First-principles data

- amorphous SiO2 with 4.1 OH per nm², reaction O-H* + RuO4 → O-RuO3(OH)* at a full inhibitor layer of 1,3-dimethylimidazol-2-ylidene (bound by IMe + H* → C5H9N2*; 0.7 per nm²), 1.45 nm² cell, gas at 10 Pa: transition-state theory on rev-vdW-DF2//r2SCAN+rVV10 (remark: not checked against measurements; one patch of a glass that a learned potential made; the product can fall back, so it assumes a further step that takes 1 s; the slab has a lower form; with estimated vibrations) log10 of the net rate per site in s⁻¹, ignoring competing reactions (150 °C) -20.0, log10 of the net rate per site in s⁻¹, ignoring competing reactions (250 °C) -18.5, log10 of the net rate per site in s⁻¹, ignoring competing reactions (350 °C) -17.5
- amorphous Si3N4, surface groups: 4.3 NH2/nm² + 4.3 NH/nm², reaction [C5H7O2]* + Hf(NEtMe)4 → NEtMe* + [C5H7O2]Hf(NEtMe)3 (Hf(NEtMe)4 = tetrakis(ethylmethylamido)hafnium) at a full inhibitor layer of acetylacetone (enol) (bound by Hacac + NH2* → C5H7O2* + NH3; 3.4 per nm²), A = 1.16 nm², P = 10 Pa: transition-state theory on rev-vdW-DF2//r2SCAN+rVV10 (remark: not checked against measurements; from a constrained structure, not a true saddle; its edge-sharing tetrahedra may be unusually reactive; one patch of a glass that a learned potential made; other bonds change too; the final products' energy is unknown; the slab has a lower form; with estimated vibrations) log10 of the net rate per site in s⁻¹, ignoring competing reactions (150 °C) -67.6, log10 of the net rate per site in s⁻¹, ignoring competing reactions (250 °C) -55.6, log10 of the net rate per site in s⁻¹, ignoring competing reactions (350 °C) -47.5
- a-Al2O3 (7.2 OH/nm²), reaction O-H* + Mo(NMe2)4 → O-Mo(NMe2)3* + HNMe2 (Mo(NMe2)4 = tetrakis(dimethylamido)molybdenum), A = 1.11 nm², P = 10 Pa: transition-state theory on rev-vdW-DF2//r2SCAN+rVV10 (remark: this method missed its lab check on sticking probabilities; a lower path may exist; a lower, reacted state exists; a structure isn't fully relaxed; one patch of a glass that a learned potential made; the slab has a lower form) log10 of the net rate per site in s⁻¹, ignoring competing reactions (150 °C) 4.2, log10 of the net rate per site in s⁻¹, ignoring competing reactions (250 °C) 3.5, log10 of the net rate per site in s⁻¹, ignoring competing reactions (350 °C) 2.2, log10 of the net rate per site in s⁻¹, ignoring competing reactions (450 °C) 1.2
- bare Ru(0001) surface, reaction [C4H7O]* + Ru(PhEt)(Et-chd) → [C4H7O]Ru(PhEt)* + Et-chd (Ru(PhEt)(Et-chd) = (1-ethyl-1,4-cyclohexadiene)(ethylbenzene)ruthenium) at a full inhibitor layer of butanal (bound by butanal → C4H7O* + ½ H2; 3.8 per nm²), A = 1.57 nm², P = 10 Pa: transition-state theory on rev-vdW-DF2//r2SCAN+rVV10 (remark: not checked against measurements; from a constrained structure, not a true saddle; with estimated vibrations) log10 of the net rate per site in s⁻¹, ignoring competing reactions (150 °C) -18.7, log10 of the net rate per site in s⁻¹, ignoring competing reactions (250 °C) -15.2, log10 of the net rate per site in s⁻¹, ignoring competing reactions (350 °C) -12.8